Compound & Symmetry & Method & Remark & Excess enthalpy over a mechanical mixture of P-3m1 HfS2 and P-3m1 TiS2 [meV per atom] \\
\hline
Hf3TiS8 & P-3m1 & DFT (PBE) & doubtful: it includes the strain energy of another functional's geometry & 11.99 \\
HfTiS4 & P2/m & rev-vdW-DF2 & - & 13.06 \\